First-principles data

formula; symmetry; theory; result
LaGeO3Cl; C2/m; r²SCAN; "effective mass m_n* for electrons 9° away from the a axis 0.61 m_e; b-axis electron effective mass 0.66 m_e; effective mass of electrons at an angle of 9° to the normal of the ab plane 1.5 m_e"
TlLaI; P-3m1, #164; r²SCAN+rVV10; "electron effective mass in the ab plane 0.66 m_e; electron effective mass m_e* along the c direction 2.3 m_e"